With r2SCAN + T-matrix and Boltzmann transport, we obtain for a substitutional boron impurity at the nitrogen site (B_N) in aluminum nitride (q = -2, defect density 1×10²⁰ cm⁻³, without phonon-carrier scattering, orientational average) (remark: this method missed its lab check on dopants that give free carriers; the change in the bonds probably reaches beyond the atoms calculated) a lattice thermal conductivity at 300 K with defect scattering from the mass difference only of 342 W/m·K.